DFT-HSE06 gives Dy$_6$SbO$_{12}$ in R$\bar{3}$ (remark: 4f moments left out) a largest absolute integrated magnetization in any O atomic sphere of 0.17 Bohr magnetons.